wurtzite zinc oxide, substitutional indium impurity at the zinc site adjacent to hydrogen at an interstitial site (In_Zn–H_i), net spin 1 μB at charge +1 and 0 μB at charge 0, in a metastable form at charge 0; HISS + one-dimensional multiphonon theory with HSE06 coupling (remark: one charge is never the lowest (negative U); the pair isn't bound at some charges; near or past the s-wave limit, so it only shows fast capture; such values missed their lab check badly, and real capture can be far faster); direct MPE electron capture cross section at room temperature (initial charge +1) 1.8e-12 cm²
non-crystalline ZrO2, reaction Zr-O + H2S → Zr-SH + H-O of one molecule with one Zr-O bond, lowest found in a search over such bonds; PBE0-D3(BJ) on r²SCAN+rVV10 geometries (remark: barely checked against measurements; a learned potential made the glass; probably about 0.2 eV too low, to judge by coupled cluster on molecules; the search is unsure in glasses with a metal; the molecule may have easier ways to react; the attacked bond doesn't fully break); barrier height ΔE‡ relative to the infinitely separated molecule and glass 0.91 eV
Ge4Se3S (P-1), Er on Ge's site, an ordered alloy, on the 2i site with 1 S + 2 Se neighbours at a mean 2.53 Å; r²SCAN+rVV10; minimum Er–S interatomic distance in charge state +1 2.72 Å; Er dopant offset from the lattice site at q = +1 0.48 Å
pristine Al(111), C atom (bonded to 2 O, and to Al of the surface) of intact adsorbed CO2, coverage 0.91 per nm²; RPBE ΔSCF on r²SCAN+rVV10 geometries (remark: not checked against measurements; at best metastable, as a reacted form is lower); XPS chemical shift of C 1s vs. C bonded to 2 O in CO2(g) (adsorbate-free surface work function added) -7.36 eV
interstitial H near the interface of amorphous Al2O3 on bixbyite In2O3(001), 2.3 Å into the bixbyite In2O3 from interface 1, bonded to 1 O at charge +1, bonded to 2 In at charge -1, Fermi level at the VBM of bixbyite In2O3, against H2 molecules; HSE (remark: one site in one model; its depth differs with its charge; not checked against measurements); formation energy for a defect charge of -1 4.20 eV
Al2O3-on-Al0.25Ga0.75N heterostructure with (0001) substrate orientation, Ga atom (bonded to 1 O at 1.91 Å and 3 N at 1.93 to 1.97 Å; 3.5 Å from the defect's centre; 0.9 Å into the Al0.25Ga0.75N from the interface at the Ga face (0001) of Al0.25Ga0.75N) at interstitial H (charge +1; 0.7 Å into the amorphous Al2O3 from the interface at the Ga face (0001) of Al0.25Ga0.75N) in a stack; HSE06 ΔSCF (remark: atoms' shifts narrowly missed their lab check; one small model of the interface; the glass has partly ordered; a bond of the stack has broken); defect-induced shift in the Ga 2p binding energy of the same atom 0.40 eV
bare (010) face of beta-Ga2O3, surface Ga atom (bonded to H and 3 O; level with the adsorbate-free surface's top heavy atom) beside reacted SiH(NMe2)3 (split into C4H12N2Si (on Ga and O), H (on Ga) and C2H6N (on Ga)), coverage 0.73 per nm²; r²SCAN on r²SCAN+rVV10 geometries (remark: the surface is metastable, as it has a lower form; other products may be lower); Bader effective charge of gallium in the ground state 1.65 e; final-state partial charge on Ga from Bader analysis, including the charge of the core hole 2.03 e
anatase (titanium dioxide), ruthenium diffusing interstitially, path: the lowest for long-range travel, charge +4; r²SCAN (remark: not checked against measurements); migration energy barrier 1.47 eV
AlN(0001) with 0.75 F per top-layer Al atom, surface Al atom (bonded to 3 N, and to S of the adsorbate; 1.8 Å below the adsorbate-free surface's top heavy atom) beside intact adsorbed EtSH, coverage 1.00 per nm²; r²SCAN+rVV10 (remark: the slab has an unscreened polarization field; a bond of the surface opens); smallest bond length d(Al–N) 1.87 Å; longest Al–N bond length 1.89 Å; substrate–adsorbate bond distance d(Al–S) 2.39 Å
trinickel silicide (Pm-3m), L12 structure, in shear on (111) along [11-2], other stresses relaxed; GGA-PBEsol (remark: the same calculation in r2SCAN missed its lab check; in r2SCAN an instability sets in before the peak); τ_ideal (true shear stress, first peak) 8.72 GPa
pristine Ta(110), ordered monolayer of the phosphonic acid C18H39O3P (R-PO(OH)2 → RPO3* + H2, R = octadecyl); BEEF-vdW on rev-vdW-DF2 geometries (remark: this kind of calculation missed its lab check); optimal packing density among 3.72, 4.35 and 5.21 (lowest energy per molecule) 3.72 molecules/nm²
surface-bound atomic chlorine on tungsten (110), 1.8 Cl atoms/nm², most stable site; RPBE on rescaled rev-vdW-DF2 geometries (remark: the same calculation in rev-vdW-DF2 missed its lab check on pure metals); binding energy of Cl with respect to gaseous HCl less half a H2 molecule, negative if exothermic -1.44 eV